{"compound": "CInZr2 MAX phase", "system": "(0001)-oriented surface", "method": "DFT-r2SCAN", "remark": "on the Zr side of (0001), next to Zr", "final-state energy for H2 dissociation onto adjacent sites (r2SCAN) [eV]": -2.58}